Cu₆GaO₈Cl (Fm3̄m, cubic) by DFT (r2SCAN) → ΔE_hull 0.0 meV per atom, crystal binding energy relative to isolated atoms 4.10 eV per atom, D_calc 5.65 g/cm³